## amorphous-phase InGaZnO4, Ga atom (bonded to 4 O; 2.70 Å from the defect) at interstitial H (charge -1; as a hydroxyl; nearest metals Zn at 2.3 Å, Zn at 2.5 Å, Ga at 2.6 Å, Zn at 2.6 Å and Ga at 2.7 Å)
r2SCAN meta-GGA results
remark: such values missed their lab check; a learned potential made the glass; metals trap two of the electrons, and in HSE06 such forms are almost never as stable as charge +1
NQCC C_Q for Ga-71: 17.2 MHz
electric field gradient asymmetry parameter: 0.36